At the PBEsol level, Nb6CN2 (P-31m) shows a K0 of 270 GPa. At the MACE-MPA-0 (machine-learned potential) level, Rh2CoCu2Al5 (Amm2) shows a K0 of 169 GPa.